{"compound": "InGaZnO4 (amorphous, low density, 5.24 g/cm³)", "system": "O atom (bonded to 2 In and 1 Zn; to 3 In without the defect; 2.59 Å from the defect) at an O vacancy holding one H (charge +1; as H on metal; the missing O was bonded to 1 In and 2 Zn; nearest metals In at 1.9 Å, Zn at 2.2 Å, Zn at 2.3 Å, Zn at 3.3 Å and In at 4.1 Å)", "method": "DFT (r2SCAN)", "remark": "such values missed their lab check; a learned potential made the glass; includes a lasting rearrangement of the glass", "C_Q (e²qQ/h) of ¹⁷O [MHz]": 6.14, "EFG tensor asymmetry": 0.53}